[RPBE//rev-vdW-DF2] TiF₂* + H* → TiF* + HF* step on C54-structured TiSi₂(131) with Si/Ti termination, Miller indices referred to axes a < b < c: barrier height from the separately adsorbed reactants = 2.54 eV
[r2SCAN+rVV10//rev-vdW-DF2] the reaction CH2CHCH* + O* → CHCHCH* + OH* on Rh(100) (remark: the same calculation in rev-vdW-DF2 missed its lab check; a lower path, on which other bonds change too, may exist): barrier height from the separately adsorbed reactants = 1.36 eV
[optB88-vdW//rev-vdW-DF2] MoF₅* + Si* → MoF₄* + SiF* on Si-terminated tetragonal MoSi₂(112) with a Si precoverage of 16.9 per nm², cell cross-section 1.24 nm^2 (remark: the same calculation in rev-vdW-DF2 missed its lab check on clean surfaces' barriers; the surface itself rearranges; the layer rearranges into a lower form than its reference; an adsorbed state may be short-lived; a ligand has nearly left the adsorbed molecule; the layer has a lower arrangement that the search missed): barrier height from the separately adsorbed reactants = 0.58 eV
[RPBE//rev-vdW-DF2] reaction Zr(N(CH3)2)4* + H* → Zr(N(CH3)2)3* + HN(CH3)2* on Al-terminated D023-ZrAl3(110): barrier height from the separately adsorbed reactants = 1.30 eV
[r2SCAN+rVV10//rev-vdW-DF2] IrCl₃* + B* → IrCl₂* + BCl* on Ir(111) (21.3 B/nm² precoverage), cell cross-section 1.03 nm^2 (remark: the same calculation in rev-vdW-DF2 missed its lab check on clean surfaces' barriers; the surface itself rearranges; it may split as it lands; the saddle has no imaginary mode on a rigid slab; the layer rearranges into a higher form than its reference, and a lower one may exist; the search may have missed a lower arrangement of the layer; the barrier may be too low, as DFT didn't follow the whole path): barrier height from the separately adsorbed reactants = 0.53 eV
[RPBE//rev-vdW-DF2] step AlI₂* + CuI* → AlI₃* + Cu* on the η2-CuAl(001) surface terminated by Al/Cu (setting b < c < a) (remark: a lower path, on which other bonds change too, may exist): barrier height from the separately adsorbed reactants = 0.87 eV
[optB88-vdW//rev-vdW-DF2] elementary step cyclo[C(O)CCH₂CH₂CHCCH₂CH₂]* + O* -> cyclo[C(O)CCHCH₂CHCCH₂CH₂]* + OH* on the Pt(111) surface (remark: the same calculation in rev-vdW-DF2 missed its lab check): barrier height from the separately adsorbed reactants = 1.08 eV
[rev-vdW-DF2] reaction Ni(CH2CHCH2)(Cp)* + O* → Ni(Cp)* + CH2CHCH2O* on Ni(111) (remark: this method missed its lab check; the path may rise further; only an estimate, as no saddle converged): barrier height from the separately adsorbed reactants = 0.41 eV